Calculated properties

formula; symmetry; case; method; remark; result
amorphous Ga-Zn oxide (Ga:Zn = 1:5); -; "Zn atom (bonded to 4 O; 3.46 Å from the defect) at an O vacancy (charge +2; the missing O was bonded to 1 Ga and 3 Zn; nearest metals Zn at 1.8 Å, Zn at 2.1 Å, Zn at 2.3 Å, Ga at 2.5 Å and Zn at 3.2 Å)"; r2SCAN meta-GGA; "not checked against measurements; a learned potential made the glass; without the cell's charged background, about 0.2 eV higher per unit of positive charge; with the core hole its sign may differ"; "initial-state Zn 1s core-level binding energy shift relative to the Zn average in the defect-free film 0.02 eV; initial-state zinc 1s core-electron binding energy minus that of the same atom without the defect 0.04 eV"
Ni(iPr-dad)2 adsorbed on Ni/Si-terminated NiSi(010) (axes b < a < c); -; iPr-dad: 1,4-diisopropyl-1,4-diazabutadiene; detailed balance with unit sticking on r²SCAN+rVV10//rev-vdW-DF2; the same calculation in rev-vdW-DF2 missed its lab check on binding energies; "desorption rate constant at 200 °C, log10(k/s⁻¹) -19.9; desorption rate constant at 300 °C, log10(k/s⁻¹) -12.8; desorption rate constant at 400 °C, log10(k/s⁻¹) -7.8"
ε-TaN(10-11), N-terminated, with one top-plane N replaced by In; -; In relaxes off the site; rev-vdW-DF2; "this method missed its lab check on pure metals; metastable, as the impurity lies lower away from the site"; ΔE_sub, N replaced by In, references gaseous InH3 − 3/2 H2 (for In) and gaseous NH3 − 3/2 H2 (for N) -0.30 eV
romarchite (tin monoxide); -; vanadium replacing tin; DD-RSH-CAM; "an unsure finite-size correction; less sure for a partly filled d or f shell; a charge may not be stable; the host's gap may be too wide; this method missed its lab check"; "transition level ε(0/+1) measured from the VBM 0.02 eV; transition level ε(0/+1) measured down from the CBM 0.54 eV"
HfO2 (amorphous) on WSe2 (monolayer); -; "O atom (bonded to 3 Hf at 1.98 to 2.24 Å; 2.0 Å from the defect's centre; 1.4 Å into the amorphous HfO2 from the interface) at an O vacancy (charge +2; 1.5 Å into the amorphous HfO2 from the interface) in a stack"; r²SCAN ΔSCF on HSE06+D3(BJ) geometries; "atoms' shifts narrowly missed their lab check; one small model of the interface; includes a wider rearrangement of the stack"; ΔBE (O 1s, same atom, with defect minus without) 1.55 eV
gaseous As(OH)(OiPr); -; name: hydroxo(isopropoxo)arsenic; ωB97M-V//ωB97X-D3(BJ); not checked against measurements; adiabatic ionisation energy 6.93 eV
amorphous Ga-Zn oxide (Ga:Zn = 1:2); -; Zn atom (bonded to 4 O at 1.94 to 2.14 Å), defect-free, quenched sample 4; HSE06 on r²SCAN geometries; "such values missed their lab check; a learned potential made the glass"; ⁶⁷Zn quadrupole coupling C_Q (eQV_zz/h) -17.7 MHz
α-cristobalite SiO2(101) with 4.9 single silanols per nm²; -; Mo atom (bonded to 5 Cl, and to O of the surface) of intact adsorbed MoCl5, coverage 0.61 per nm²; HSE06 ΔSCF on r²SCAN+rVV10 geometries; "its lab check passed, but had no case like this; its calibration, in a metal, may not carry over; about the mean of a spin-split line; less sure for a transition metal in a compound"; Mo 3d5/2 binding energy (referenced to the vacuum level of the adsorbate-free surface, calibrated to one measured line) 239.01 eV
polar orthorhombic (Pca21) Hf0.5Zr0.5O2 with Gd on 6.25% of the cation sites, Si on 3.12% of the cation sites and compensating vacancies on 1.56% of the O sites; -; stress-free, one quasi-random Zr15Hf14Gd2SiO63 cell, single domain, axis 1 the long one and 3 along the polarization as counted from fluorite; r2SCAN meta-GGA; not checked against measurements; "C44 72 GPa; C55 65 GPa; C66 103 GPa"
Sb on Ru's site in amorphous Ru80P20; -; mean over sites; PBEsol on r²SCAN geometries; "not checked against measurements; a learned potential made the glass; sites were chosen for an easy hop of the host's atom"; E_b(solute–V_Ru), neighbouring pair, positive for attraction 0.63 eV
slab of Al0.25Ga0.75N with Si3N4-covered polar faces; -; "N atom (bonded to 4 Si at 1.82 to 1.99 Å; 4.8 Å from the defect's centre; 3.6 Å into the amorphous Si3N4 from the interface at the metal face (0001) of Al0.25Ga0.75N) at an N vacancy (charge +3; 1.2 Å into the amorphous Si3N4 from the interface at the metal face (0001) of Al0.25Ga0.75N) in a stack"; PBEsol ΔSCF on HSE06 geometries; "atoms' shifts narrowly missed their lab check; one small model of the interface"; "ΔBE (N 1s, same atom, with defect minus without) 2.08 eV; initial-state contribution to the N 1s core-level shift relative to the same atom without the defect 2.48 eV; final-state component of the N 1s CLS vs. the same atom in the defect-free cell -0.40 eV"
aqueous conversion of [Pb(C3H2O4)2(H2O)]²⁻ (distorted seesaw, singlet, ligand bound by 3 carboxyl O) to [Pb(C3H2O4)2]²⁻ (seesaw, singlet, ligand bound by 4 carboxyl O); -; "balanced by liquid water; ligand, in any protonation state: malonate"; r²SCAN-D4/SMD//B3LYP-D4 with no outer waters; not checked against measurements; ΔG⦵ at 25 °C -8.5 kJ/mol
HCOOH* → CHOH* + O* on acac-precovered Ru(10-15) (1.8 acac/nm²); -; 1.69 nm² cell, acac: acetylacetonate; RPBE//rev-vdW-DF2; "the barrier may be far too high, as the path may not begin at the reactant's lowest pose; the barrier may be too low, as DFT didn't follow the whole path; any barrier to entering the layer is left out"; TS energy vs. gas-phase reactant 0.67 eV
Si3Ge (P-4m2) with a substitutional B concentration of 3.8×10²⁰/cm³ (1.04% of Si lattice sites); -; ordered alloy, periodic array of neutral dopants, site beside 4 Si, at the undoped r2SCAN lattice, site symmetry -42m, no spin-orbit coupling; HSE06 on r²SCAN geometries; "this method missed its lab check; another form is close in energy, and other methods may prefer it"; "free-hole optical mass m_opt 0.329 m_e; intraband plasma frequency 1.26 eV"
reaction Rh(EtCp)(cod)* → Rh(EtCp)* + cod* on Rh(111) precovered with 10.2 H per nm²; -; 1.57 nm² cell, cod: 1,5-cyclooctadiene; harmonic transition-state theory on r²SCAN+rVV10//rev-vdW-DF2; "the same calculation in rev-vdW-DF2 missed its lab check on clean surfaces' barriers; any barrier to entering the layer is left out; DFT didn't follow the whole path; the slab's lower magnetic state isn't used; may be too fast, as any rise to the separated fragments isn't counted"; common logarithm of the reaction probability per surface collision from the gas phase at 300 °C, layer blocking not included -1.1
polar orthorhombic (Pca21) HfO2 with La on 6.25% of the cation sites and compensating vacancies on 1.56% of the O sites, with the dopants filling adjacent cation planes in turn, normal to the polar phase's b axis; -; stress-free, Hf30La2O63 cell, uniform polarization reversal through the tetragonal structure; r2SCAN meta-GGA; "the same calculation in r2SCAN+rVV10 missed its lab check; the tetragonal structure is distorted; real films switch at far lower fields"; "theoretical intrinsic coercivity from the steepest slope of the polarization-reversal path, forward 27.8 MV/cm; backward intrinsic coercive field (maximum-slope estimate from the switching path) 14.9 MV/cm"
boundary diffusion of P along the commensurate (coincidence) Cu(111)/3C-SiC(111) interface, Si termination; -; matched at 13:9 surface cells, rotated by 13.9°, SiC strained by -1.4% and -1.4%; DFT (PBEsol); "the same calculation in r2SCAN missed its lab check; an idealized interface; may depend on the cell's width"; "change in diffusion activation energy from bulk to boundary (direction of lowest activation energy) 0.64 eV; difference between grain-boundary and bulk activation energies plus segregation energy (lowest-barrier direction) -0.14 eV"
HfO2; Pca21; La on Hf's site next to N on O's site, in its lowest form at each charge; HSE06 hybrid DFT; "the supercell may bias an open shell's anisotropy; a charge isn't stable at this strain; not checked against measurements"; formation energy at -2% (001) biaxial strain relative to the unstrained crystal, charge state +1, Fermi level at the valence band maximum 514 meV
gaseous Zn(GeH3)Cl; -; name: chloro(germyl)zinc; G0W0@ωB97X-D3(BJ)//ωB97X-D3(BJ); not checked against measurements; ionization energy of occupied level 8, counted from the highest, degenerate levels grouped 24.3 eV
the aqueous cleavage of the Si-O bond of Si(CH2CH2CF3)(OH)2-OSiH3 (a cluster model of a low-k film or a silane's monolayer) by water (helped by H3PO4); -; 3 further explicit waters, etchant at 1 mol/L, associative path; ωB97M-V/SMD//B3LYP-D4; this method missed its lab check; "G(reactant complex) − G(separated reactants) at 25 °C 34.3 kJ/mol; ΔG(INT1, adduct) at 25 °C relative to separated reactants 76.6 kJ/mol; second-intermediate free energy referenced to the free reactants (adduct, 25 °C) 97.8 kJ/mol; Gibbs free energy change from the isolated reactants to the third transition state (coupled Si-O cleavage and H transfer) at 25 °C 99.0 kJ/mol; free energy of the product complex with respect to the isolated reactants at 25 °C 51.5 kJ/mol"
reaction of [Cd(C2H4NO2)(H2O)4]⁺ with C2H4NO2⁻ in water yielding dissolved [Cd(C2H4NO2)2(H2O)2] plus 2 H2O; -; ligand, in any protonation state: glycinate; r²SCAN-D4/SMD//B3LYP-D4 with no outer waters; "the same calculation in ωB97M-V/SMD missed its lab check; the method's mean absolute error on like measurements is 10.1 log units"; binding constant expressed as log10 K at 25 °C 10.1
free-standing (-111) slab of monoclinic (P21/c) ZrO2 with 6 cation layers; -; with 2 H2O taken up on each face, doped with 2 N for O and 1 O vacancy per 44 Å² cell, dopants in the outermost cation layer; PBEsol on r²SCAN+rVV10 geometries; not checked against measurements; dopant solution energy referenced to NH3 (taken up) and H2O (released) 1.088 eV per N
amorphous Al2O3 with 7.2 OH groups/nm²; -; "surface O atom (bonded to 2 Al; 2.7 Å below the adsorbate-free surface's top heavy atom) beside reacted OH (turned into H2O (with H from the slab, on Al)), coverage 0.90 per nm²"; PBEsol ΔSCF on r²SCAN+rVV10 geometries; "its lab check passed, but had no case like this; one small patch, and a learned potential made the glass; the surface is metastable, as it has a lower form; other products may be lower; less sure, as electrons probably drifted into a level that the hole pulls down; about the mean of a spin-split line"; "O 1s binding energy (referenced to the vacuum level of the adsorbate-free surface, calibrated to one measured line) 535.56 eV; oxygen 1s core-electron binding energy shift (ΔCEBE) from the same level in the substrate -0.48 eV"
4H-silicon carbide; P63mc; boron-oxygen pair (B_Si–O_C), 4H polytype, charge 0, Cs symmetry, atom: the defect's O, with 3 Si as neighbours; r2SCAN meta-GGA; -; "Einstein frequency along the stiffest axis (all other atoms fixed) 500 cm-1; second-highest vibrational wavenumber from the single-atom partial Hessian (all other atoms frozen) 488 cm-1; single-atom vibrational frequency in the softest direction with all other atoms frozen 389 cm-1"
(2×1) dimer reconstruction of silicon (100) bearing one chemisorbed hydrogen atom on each dimer atom; -; reaction Si-H* + Al(OiPr)3 → Si-Al(OiPr)2* + iPrOH (ligand exchange on a hydrogen-ended surface), 1.18 nm² cell; r²SCAN+rVV10; crowded by its periodic images; "TS bond length of the new H-O bond 1.31 Å; TS bond length of the new Al-Si bond 2.67 Å; saddle-point distance R(Si···H) of the bond broken in the reaction 1.83 Å; saddle-point distance R(Al···O) of the bond broken in the reaction 1.79 Å; lower bound on the magnitude of the TS imaginary frequency 1134 cm-1"
β-Si3N4(10-10) with 4.5 NH2 and 4.5 NH per nm², after adsorbing 3.0 HF per nm²; -; 1.32 nm² cell; rev-vdW-DF2//r²SCAN+rVV10; -; change in vacuum level on surface modification, aligned to the potential in the slab interior 0.06 eV
amorphous In-Ga-Zn oxide (In:Ga:Zn = 2:3:1); -; "O atom (of those within 4 Å) whose 1s level changes most at an O vacancy holding one H (charge -1; with two electrons trapped on metals)"; HSE06 on r²SCAN geometries; "such values missed their lab check; a learned potential made the glass; some sites may ionize in a larger cell; some sites aren't minima in HSE06; some sites include a lasting rearrangement of the glass; most sites are probably less stable than at charge +1"; "average magnitude of C_Q = e²qQ/h for ¹⁷O across 30 sites 4.19 MHz; lowest absolute value of C_Q(¹⁷O) across 30 sites 2.44 MHz; maximum magnitude of the ¹⁷O quadrupolar coupling constant C_Q over 30 sites 7.12 MHz; 1σ scatter of absolute ¹⁷O C_Q values over 30 sites 1.37 MHz; average magnitude of C_Q = e²qQ/h for ¹⁷O over the 4 sites with a bonding environment of 2 In and 1 Ga 5.36 MHz; average magnitude of C_Q = e²qQ/h for ¹⁷O over the 3 sites with a bonding environment of 2 In and 2 Ga 2.94 MHz"
the product complex of the gas-phase abstraction Ga(C2H5)3 + O → Ga(CH3CH)(C2H5)2 + OH; -; triplet; ωB97M-V//ωB97X-D3(BJ); not checked against measurements; enthalpy minus the summed enthalpies of the isolated reactants, all at 298 K -217.5 kJ/mol
gaseous WSF3; -; name: trifluorosulfidotungsten; G0W0@ωB97X-D3(BJ)//ωB97X-D3(BJ); not checked against measurements; "ionization energy of occupied level 7, counted from the highest, degenerate levels grouped 15.9 eV; ionization energy of occupied level 8, counted from the highest, degenerate levels grouped 16.4 eV; ionization energy of occupied level 9, counted from the highest, degenerate levels grouped 17.0 eV; ionization energy of occupied level 10, counted from the highest, degenerate levels grouped 17.0 eV; ionization energy of occupied level 11, counted from the highest, degenerate levels grouped 17.8 eV; ionization energy of occupied level 12, counted from the highest, degenerate levels grouped 21.5 eV"
Ge(001) surface with a 2×1 surface unit cell and H termination; -; reaction GaCH3(g) + H* → GaH(CH3)* (insertion in a surface bond) at a surface Sn atom next to Ge, 2.56 nm² cell; rev-vdW-DF2//r²SCAN+rVV10; not checked against measurements; "ΔE‡ (from the adsorbed state) 0.15 eV; TS energy vs. separated reactants -0.25 eV; reverse barrier height E_b,rev 1.13 eV"
zero-bias junction of FE Hf0.5Zr0.5O2(001) (Pca2_1) with O-terminated RuO2(100) on both sides; -; 8 cation planes thick, ordered alloy, rutile RuO2 strained to fit the film, abrupt single-domain model, polarization counted from cubic fluorite, with 1/2 O added and 1/2 H added for each outermost cation at its top interface; r²SCAN+rVV10; not checked against measurements; first-order offset voltage applied to the top electrode to make P_up and P_down equally stable 0.93 V
amorphous In-Ga mixed oxide with a molar In-to-Ga ratio of 2:1; -; "O atom (of a hydroxyl; neighbours In at 2.15 Å (which has 5 O), In at 2.30 Å (7 O), In at 2.56 Å (7 O); H at 0.967 Å; 0.97 Å from the defect) at interstitial H (charge -1; as a hydroxyl; nearest metals In at 2.6 Å, In at 2.6 Å, Ga at 2.8 Å, Ga at 2.9 Å and In at 2.9 Å)"; HSE06 on r²SCAN geometries; "such values missed their lab check; a learned potential made the glass; it may ionize in a larger cell; metals trap two of the electrons, and in HSE06 such forms are almost never as stable as charge +1; includes a lasting rearrangement of the glass"; "¹⁷O quadrupolar coupling constant C_Q -6.41 MHz; η_Q 0.60"